DFT results

- ZnBaSi(101̄1) surface (space group P6₃/mmc), top layer half a layer of Ba, then Zn: DFT (r2SCAN) surface relaxation Δz of the outer Ba atoms (relative to the slab center, outward positive) -0.22 Å
- dysprosium hexacyanocobaltate(101̄0) surface (space group P6₃/mmc), top layer 2 N, then Dy: DFT (r2SCAN) surface relaxation Δz of the outer N atoms (relative to the slab center, outward positive) 0.29 Å
- Rb2CoF4 (space group I4/mmm), (114) surface, ending in RbF over half a plane of F and Co: r²SCAN+U surface relaxation Δz of the outer Rb atoms (relative to the slab center, outward positive) -0.03 Å, surface relaxation Δz of the outer F atoms (relative to the slab center, outward positive) -0.11 Å
- In₅RhLa(101) surface (space group P4/mmm), top layer half a layer of La, then In: DFT (r2SCAN) surface relaxation Δz of the outer La atoms (relative to the slab center, outward positive) -0.13 Å
- IrRh₃La₂(0001) surface (space group R3̄m), top layer half a layer of Ir, then La: DFT (r2SCAN) surface relaxation Δz of the outer Ir atoms (relative to the slab center, outward positive) -0.12 Å
- ullmannite-type IrBiSe(110) surface, top layer Bi, then IrBiSe: DFT (r2SCAN) surface relaxation Δz of the outer Bi atoms (relative to the slab center, outward positive) -0.17 Å
- CrBaF₅(010) surface (space group P2₁2₁2₁), top layer F, then 2 F: r²SCAN+U surface relaxation Δz of the outer F atoms (relative to the slab center, outward positive) -0.19 Å
- InTe (space group Pm-3m), (111) surface, ending in half a plane of Te over In: r²SCAN+rVV10 surface relaxation Δz of the outer Te atoms (relative to the slab center, outward positive) -0.83 Å